We ran RPBE//rev-vdW-DF2 on the bond-breaking step MoBr4* → MoBr3* + bromine adatom on molybdenum (110) with a preadsorbed CH3 density of 7.1 nm⁻² (slab area 1.12 × 10⁻¹⁴ cm² per cell) and found that its energy of the transition state relative to the gas-phase reactant is 1.76 eV.

When the bond-breaking step CH3CH2I* → C2H5* + iodine adatom on ruthenium (0001) with a preadsorbed CO density of 9.8 nm⁻² (slab area 1.02 × 10⁻¹⁴ cm² per cell) is calculated with rev-vdW-DF2 (remark: this method missed its lab check on clean surfaces' barriers; any barrier to entering the layer is left out), the energy of the transition state relative to the gas-phase reactant is -0.69 eV.

When the reaction Ir(MeCp)(chd)* → Ir(MeCp)* + chd* on Ir(211) precovered with 5.5 H per nm² (1.82 nm² cell, chd: 1,3-cyclohexadiene) is calculated with optB88-vdW//rev-vdW-DF2 (remark: the same calculation in rev-vdW-DF2 missed its lab check on clean surfaces' barriers), the energy of the transition state relative to the gas-phase reactant is -3.03 eV.

We ran rev-vdW-DF2 on the Cu(acac)2* → Cu(acac)* + acac* step on θ-phase CuAl2(001), Al-terminated, bearing 1.6 adsorbed CH3CH(CH2)CH3 per nm² (1.83 nm² cell, acac: acetylacetonate) (remark: this method missed its lab check on clean surfaces' barriers; the surface itself rearranges; counts from the reactant's rearranged layer) and found that its energy of the transition state relative to the gas-phase reactant is -4.89 eV.